Calculated properties

* amorphous InGaZnO4 of low density (5.24 g/cm³), O atom (bonded to 2 In and 2 Zn at 2.05 to 2.26 Å), defect-free, quenched sample 2: HSE06 on r²SCAN geometries (remark: such values missed their lab check; a learned potential made the glass) ¹⁷O quadrupole coupling constant (C_Q) -3.75 MHz